With r2SCAN, we obtain for the (11-20) surface of SnGeSeTe (R3m) (6.3 Å film) a surface energy of 0.35 J m-2.
With LDA, we obtain for AlPTe2Se2 (P1) (remark: doubtful: it relaxed to a cell whose proportions differ from the given one's by over 8%) a conduction-band effective mass of 0.54 mₑ.